Calculated properties

| compound | symmetry | measured | method | remark | calculated VBM–CBM gap [eV] |
|---|---|---|---|---|---|
| BiAl2BO6 | C2/c, #15 | - | HSE06 hybrid DFT | - | 4.67 |
| La2S3 | Pnma | La2S3 (phase not stated): band gap = 3.0 eV | HSE06 hybrid DFT | - | 1.73 |
| SrAg2SiF8 | P2/m, #10 | - | HSE06 hybrid DFT | - | 4.08 |
| SrMo4O12 | Im-3m, #229 | - | HSE06 hybrid DFT | - | 0.00 |
| Rb2Pb(CO3)2 | R-3m, #166 | - | HSE06 hybrid DFT | - | 4.93 |
| CuSbSe | Pmn21, #31 | - | HSE06 hybrid DFT | - | 0.00 |
| ordered YCuGe0.5Si0.5 | P-6m2, #187 | - | r2SCAN meta-GGA | - | 0.00 |
| Ba2CuRuO6 | I4/mmm, #139 | - | r2SCAN meta-GGA | - | 0.00 |
| Tl2Pm2US6 | C2/m, #12 | - | HSE06 hybrid DFT | 4f levels left out | 2.48 |
| Au2AgGe | P4/mmm, #123 | - | r2SCAN meta-GGA | - | 0.00 |
| RbGeI2Br | Cm, #8 | - | HSE06 hybrid DFT | - | 0.96 |
| SrAgRhF6 | P312, #149 | - | HSE06 hybrid DFT | - | 4.28 |
| Rb3Ti2Cl9 | Cmc21 | - | HSE06 hybrid DFT | - | 2.47 |
| TlSrVS4 | P21/m, #11 | - | HSE06 hybrid DFT | - | 2.36 |
| C12H18Cl2N2PdS | P-1, #2 | - | HSE06 hybrid DFT | - | 3.52 |
| TlTaO4 | P2/c, #13 | - | HSE06 hybrid DFT | - | 3.66 |
| RbNiP | P4/nmm, #129 | - | HSE06 hybrid DFT | - | 0.00 |
| C13H24N2O | P2/c, #13 | - | HSE06 hybrid DFT | - | 6.17 |
| scheelite-type AgTcO4 | - | - | HSE06 hybrid DFT | - | 2.75 |
| C14H13BN6ORuS | P-1, #2 | - | HSE06 hybrid DFT | - | 3.63 |
| Sr2Sc2Sb2S | I4/mmm | - | r2SCAN+rVV10 | - | 0.00 |
| Pd2SeBr2 | I41/amd | - | HSE06 hybrid DFT | - | 1.54 |
| TlHgO | C2/m, #12 | - | HSE06 hybrid DFT | - | 0.96 |
| LaPt7Sb2P2 | I4/mmm | - | r2SCAN meta-GGA | - | 0.00 |
| Tl4Ni7(PO4)6 | Cm | - | HSE06 hybrid DFT | - | 4.24 |
| Zr3TaN2 | Cmcm, #63 | - | r2SCAN meta-GGA | - | 0.00 |
| NpTiCl6 | C2/m | - | HSE06 hybrid DFT | - | 2.06 |
| C14H13PS | P21, #4 | - | HSE06 hybrid DFT | - | 4.21 |
| LaInO3 | R-3c, #167 | - | r2SCAN meta-GGA | - | 3.62 |
| MnTi4Te8 | C2/m | - | HSE06 hybrid DFT | - | 0.00 |
| C8H9BCuF6N4 | P4/nbm, #125 | - | HSE06 hybrid DFT | - | 3.86 |
| C14H12Cl4Sn | C2/c, #15 | - | r2SCAN+rVV10 | - | 3.05 |